* monoclinic BaPt2As2 (barium platinum arsenide) (space group C2/m): r2SCAN average Bader volume per Ba atom 27.6 Å³, average Bader volume per Pt atom 23.9 Å³, average Bader volume per As atom 22.8 Å³
* tetragonal Ba8AuP5 (barium gold phosphide) (space group I-4): r2SCAN+rVV10 electron effective mass 1.30 mₑ
* orthorhombic Sc2AuSi3 (scandium gold silicide) (space group Fmmm): r2SCAN stiffness coefficient c44 65.4 GPa, stiffness coefficient c55 48.4 GPa, stiffness coefficient c66 39.1 GPa
* MnBe2 (space group P63/mmc): r2SCAN G 154 GPa, Young's modulus (Y) 309 GPa, Poisson's ratio 0.00, mass per unit volume 4.32 g cm⁻³, inverse volume compressibility 104 GPa, universal anisotropy index A^U 0.00 [measured: density 4.494 g/cm³ (X-ray density)]
* orthorhombic Mg-Ni-Sn compound Mg3Ni2Sn3 (space group Cmcm): r2SCAN spectral reflectance R(λ) at 450 nm 57 %, spectral reflectance R(λ) at 550 nm 55 %, spectral reflectance R(λ) at 633 nm 54 %, spectral reflectance R(λ) at 650 nm 55 %
* TlCu(CO3)(OH) (space group P63/m): r2SCAN+rVV10 G 18.3 GPa, Young's modulus (Y) 46.5 GPa, Poisson's ratio 0.27, mass per unit volume 5.64 g cm⁻³, inverse volume compressibility 32.3 GPa, universal anisotropy index A^U 0.29
* monoclinic La-Ru-Sn compound La2Ru2Sn (space group C2/c): r2SCAN color coordinate L* 79, CIE a* 2, yellowness (b*) -1, metric chroma C*ab 3
* hexagonal La-Au-Sn compound LaAuSn (space group P6_3mc): r2SCAN real relative permittivity (n² − k²) at 633 nm -7.8, imaginary part of the dielectric constant at a wavelength of 633 nm 23
* C30H28Cu2N6O12 (space group P-1): r2SCAN+rVV10 Vzz at the Cu nucleus -12.6 ×10²¹ V/m², electric field gradient asymmetry η at the copper nucleus 0.69, Cu quadrupolar coupling magnitude 67.1 MHz, highest Cu NQR frequency 36.1 MHz
* orthorhombic Ag-Zn-Al compound Ag5Zn2Al (space group Pbam): r2SCAN Vzz at the Zn nucleus 0.48 ×10²¹ V/m², electric field gradient asymmetry η at the zinc nucleus 0.48, Zn quadrupolar coupling magnitude 1.40 MHz, highest Zn NQR frequency 0.404 MHz, Vzz at the Al nucleus -0.48 ×10²¹ V/m², electric field gradient asymmetry η at the aluminum nucleus 0.37
* triclinic FeIn2TiO6 (iron indium titanium oxide) (space group P1): r2SCAN+U stiffness coefficient c11 286 GPa, stiffness coefficient c12 159 GPa, stiffness coefficient c13 119 GPa, stiffness coefficient c22 276 GPa, stiffness coefficient c23 112 GPa, stiffness coefficient c33 215 GPa
* orthorhombic Ba-Ag-Al compound Ba6Ag2Al (space group Fmmm): r2SCAN+rVV10 number of electrons in occupied 5p states per Ba atom 6.0, barycentre of the filled part of the Ba 5p band referenced to the Fermi energy -14.39 eV, number of electrons in occupied 4d states per Ag atom 9.9, barycentre of the filled part of the Ag 4d band referenced to the Fermi energy -4.81 eV, number of electrons in occupied 3p states per Al atom 3.3, barycentre of the filled part of the Al 3p band referenced to the Fermi energy -0.83 eV